Computed values

1. the reaction SiI3CH2CHCH2* → SiI2CH2CHCH2* + I* on Si-terminated NiSi2(111): optB88-vdW//rev-vdW-DF2 (remark: the same calculation in rev-vdW-DF2 missed its lab check) activation barrier from the adsorbed reactant 0.57 eV, energy of the transition state relative to the gas-phase reactant -0.85 eV